hexagonal gallium mononitride, (V_{N} + Mn_{Ga}) complex, charge +3, spin 2, about Cs symmetry, nucleus: Ga with 4 N at 1.93 to 1.99 Å, 3.12 Å from the atom with the most spin, mean of 2 alike; PBEsol on HSE06 geometries (remark: the isotropic part lacks core polarization); isotropic hyperfine parameter a(⁶⁹Ga) 17.9 MHz; axial hyperfine coupling constant b of ⁶⁹Ga (with A∥ = a + 2b) 1.46 MHz